Task: estimate the PET-OMat-S (machine-learned potential) result for NaPdSi2 [Cmcm].
Answer: bulk elastic modulus 64 GPa

Q: What does SevenNet-0+D3(BJ) (machine-learned potential) give for MoSeTe [R3m]?
A: The bulk elastic modulus is 53 GPa.

Task: estimate the DFT (PBEsol) result for Cd2Zn2S3Se [P3m1].
Answer: bulk elastic modulus 64 GPa

Task: estimate the DFT (PBE) result for InAlPSb [R3m].
Answer: bulk elastic modulus 53 GPa